First-principles data

Task: estimate the DFT-r2SCAN result for CaNi2Pt3 (space group P6/mmm, #191).
Answer: largest atomic moment 0.50 μB, magnetisation 0.00 T, size of the spin polarisation at Fermi level 0.0 % and lead of parallel spins over the best other order -13.2 meV per magnetic atom

Task: estimate the r²SCAN+U result for Pb2MnWO6 (space group Fm-3m).
Answer: largest atomic moment 4.19 μB, magnetisation 0.00 T and lead of parallel spins over the best other order -10 meV per magnetic atom

Task: estimate the r²SCAN+rVV10 result for MnVO3 (space group R-3, #148).
Answer: largest atomic moment 3.88 μB and magnetisation 0.00 T

Q: What does DFT-r2SCAN give for Pt5AuO8 (space group P-4m2, #115)?
A: The largest atomic moment is 0.18 μB, the magnetisation is 0.05 T and the size of the spin polarisation at Fermi level is 36 %.

Task: estimate the DFT-r2SCAN result for Li2MnTeO6 (space group P-31c).
Answer: largest atomic moment 2.47 μB, magnetisation 0.00 T and lead of parallel spins over the best other order -5.7 meV per magnetic atom

Task: estimate the BEEF-vdW result for Sr2FeInO5 (space group Ima2, #46).
Answer: largest atomic moment 3.42 μB, magnetisation 0.00 T and lead of parallel spins over the best other order -199 meV per magnetic atom

Q: What does DFT-r2SCAN give for Fe2CoNi (space group Fm-3m, #225)?
A: The largest atomic moment is 3.12 μB, the magnetisation is 2.23 T, the size of the spin polarisation at Fermi level is 79 % and the lead of parallel spins over the best other order is 166 meV per magnetic atom.

Task: estimate the DFT-r2SCAN result for VFe3 (space group P4_2/mnm, #136).
Answer: largest atomic moment 2.68 μB, magnetisation 1.37 T and size of the spin polarisation at Fermi level 5 %

Q: What does DFT-r2SCAN give for LuMnRu2 (space group Fm-3m)?
A: The largest atomic moment is 3.68 μB, the magnetisation is 0.00 T, the size of the spin polarisation at Fermi level is 0.0 % and the lead of parallel spins over the best other order is -97 meV per magnetic atom.

Task: estimate the DFT-r2SCAN result for YCd2 (space group P6/mmm).
Answer: largest atomic moment 0.12 μB, magnetisation 0.03 T, size of the spin polarisation at Fermi level 25 % and lead of parallel spins over the best other order 3 meV per magnetic atom

Task: estimate the r²SCAN+U result for LuMgV2O6 (space group Pc, #7).
Answer: largest atomic moment 1.38 μB, magnetisation 0.00 T and lead of parallel spins over the best other order -8 meV per magnetic atom

Q: What does DFT-PBE give for Cr3Ir3SiP2 (space group Amm2, #38)?
A: The largest atomic moment is 2.73 μB, the magnetisation is 0.00 T, the size of the spin polarisation at Fermi level is 0.0 % and the lead of parallel spins over the best other order is -194.6 meV per magnetic atom.

Task: estimate the DFT-r2SCAN result for Cs4Ni3PtO8 (space group Amm2, #38) (remark: the magnetic order is undecided).
Answer: largest atomic moment 0.64 μB, magnetisation 0.00 T, size of the spin polarisation at Fermi level 0.0 % and lead of parallel spins over the best other order -0.5 meV per magnetic atom

Task: estimate the DFT-r2SCAN result for L21 Fe2VSi.
Answer: largest atomic moment 1.45 μB, magnetisation 0.00 T, size of the spin polarisation at Fermi level 0.0 % and lead of parallel spins over the best other order -88 meV per magnetic atom

Task: estimate the DFT-r2SCAN result for Nb4Co2C (space group Fd-3m, #227).
Answer: largest atomic moment 1.52 μB, magnetisation 0.42 T, size of the spin polarisation at Fermi level 40 % and lead of parallel spins over the best other order 38 meV per magnetic atom

Q: What does DFT-r2SCAN give for NaCuV2O6 (space group I222)?
A: The largest atomic moment is 0.39 μB, the magnetisation is 0.00 T and the size of the spin polarisation at Fermi level is 93 %.

Q: What does r²SCAN+U give for K2WF7 (space group P2_1, #4) (remark: the magnetic order is undecided)?
A: The largest atomic moment is 0.48 μB, the magnetisation is 0.06 T and the lead of parallel spins over the best other order is 0.0 meV per magnetic atom.

Q: What does r²SCAN+U give for barium monoferrite (space group P-62m, #189)?
A: The largest atomic moment is 3.64 μB, the magnetisation is 0.00 T and the lead of parallel spins over the best other order is -330 meV per magnetic atom.
Measurements on BaFe2O4 (Cmc21) find an ordered moment of 4.58 μB (for Fe).

Q: What does DFT-r2SCAN give for Li4PtN2 (space group Immm)?
A: The largest atomic moment is 0.54 μB, the magnetisation is 0.00 T and the lead of parallel spins over the best other order is -117 meV per magnetic atom.

Task: estimate the r²SCAN+U result for Sr5Mn5O13 (space group P4/m, #83).
Answer: largest atomic moment 3.21 μB and magnetisation 0.00 T

Q: What does r²SCAN+U give for CuFeSiO4 (space group Imma, #74) (remark: the magnetic order is undecided)?
A: The largest atomic moment is 3.45 μB, the magnetisation is 0.00 T and the lead of parallel spins over the best other order is -1 meV per magnetic atom.

Q: What does DFT-r2SCAN give for W2Co3Si (space group Cmcm, #63) (remark: the magnetic order is undecided)?
A: The largest atomic moment is 0.75 μB, the magnetisation is 0.00 T, the size of the spin polarisation at Fermi level is 0.0 % and the lead of parallel spins over the best other order is -3 meV per magnetic atom.

Task: estimate the r²SCAN+rVV10 result for ilmenite-type manganese metastannate.
Answer: largest atomic moment 4.14 μB, magnetisation 0.00 T and lead of parallel spins over the best other order -21 meV per magnetic atom

Task: estimate the r²SCAN+U result for La2FeRhO6 (space group R-3).
Answer: largest atomic moment 3.92 μB, magnetisation 0.00 T and lead of parallel spins over the best other order -16 meV per magnetic atom